First-principles data

C$_{7}$Si$_{4}$Ti$_{3}$ (No. 160) by r2SCAN → lattice constant a 3.165 Å, c-axis lattice parameter 55.63 Å
Al$_{9}$NbTaW (No. 42), $\mathrm{Si_{Al}}$ center (next to 8 Al, 2 Nb, 1 Ta and 1 W), 1/27 substitution by r2SCAN → lattice constant a 5.389 Å, unit-cell edge length b 8.454 Å, c-axis lattice parameter 16.17 Å, mean dopant–neighbour distance over the 12 closest atoms 2.777 Å, volumetric strain based on volume per atom -0.343 %
B2 TiRu (Pm-3m), Na substituting for Ti, 1 in 16 by r2SCAN → lattice constant a 3.070 Å, mean dopant–neighbour distance over the 8 closest atoms 2.733 Å, volumetric strain based on volume per atom 0.275 %
Sc$_{5}$Si$_{6}$ (No. 10), $\mathrm{Hf_{Sc}}$ center (site 2 of 3), 1/20 substitution by r2SCAN → lattice constant a 3.702 Å, unit-cell edge length b 3.933 Å, c-axis lattice parameter 13.50 Å, mean dopant–neighbour distance over the 7 closest atoms 2.750 Å, volumetric strain based on volume per atom -0.356 %
Y5RuCu4 (P4/mmm) by r2SCAN → lattice constant a 3.450 Å, c-axis lattice parameter 17.25 Å, volumetric mass density 6.468 g/cm^3, mean nearest-neighbor separation 2.975 Å, shortest nearest-neighbor distance 2.943 Å
Bi$_{2}$CY$_{4}$ (No. 69) by r2SCAN → lattice constant a 6.852 Å, unit-cell edge length b 6.853 Å, c-axis lattice parameter 15.95 Å, volumetric mass density 6.969 g/cm^3, mean nearest-neighbor separation 2.661 Å, average bond length from Bi to its 9 closest atoms 3.366 Å
Co$_{2}$FeNPd (No. 10) by PBEsol → lattice constant a 3.736 Å, unit-cell edge length b 3.737 Å, c-axis lattice parameter 3.805 Å
MgSe (No. 59), $\mathrm{S_{Se}}$ center (site 2 of 2), x_S = 8.33% by HSE06 → lattice constant a 4.212 Å, unit-cell edge length b 12.93 Å, c-axis lattice parameter 6.195 Å, mean dopant–neighbour distance over the 4 closest atoms 2.476 Å, volumetric strain based on volume per atom -1.044 %
Ti2GaN (P63/mmc) by r2SCAN → lattice constant a 2.997 Å, c-axis lattice parameter 13.25 Å; vs measured: a = 3, c = 13.3 Å
Lu$_{2}$O$_{3}$ (No. 167) by HSE06 → lattice constant a 5.648 Å, c-axis lattice parameter 14.90 Å
hexagonal Ga$_{2}$S$_{3}$, $\mathrm{I_{S}}$ center (site 3 of 3), 1/18 substitution by r2SCAN → lattice constant a 6.559 Å, c-axis lattice parameter 18.41 Å, mean dopant–neighbour distance over the 2 closest atoms 2.671 Å, volumetric strain based on volume per atom 4.217 %
TaCrB4 (P6/mmm) by PBEsol → lattice constant a 3.057 Å, c-axis lattice parameter 6.131 Å
Y6SbP2S3 (C2/m) by r2SCAN → lattice constant a 17.55 Å, unit-cell edge length b 4.028 Å, c-axis lattice parameter 8.087 Å, lattice angle β of the conventional cell 102.8 °
Sr2Au3AgAl4 (C222), Zn substituting for Al (site 3 of 3), 1 in 12 by r2SCAN → lattice constant a 6.297 Å, unit-cell edge length b 6.304 Å, c-axis lattice parameter 10.73 Å, mean dopant–neighbour distance over the 5 closest atoms 2.653 Å, volumetric strain based on volume per atom -0.025 %
ScSnO2 (R-3m) by r2SCAN → lattice constant a 3.205 Å, c-axis lattice parameter 20.06 Å
ordered In$_{0.25}$Ga$_{0.75}$Te (No. 186), $\mathrm{Hg_{Ga}}$ center (site 3 of 3), 1/18 substitution by r2SCAN+D3(BJ) → lattice constant a 4.148 Å, c-axis lattice parameter 34.05 Å, mean dopant–neighbour distance over the 4 closest atoms 2.754 Å, volumetric strain based on volume per atom -0.067 %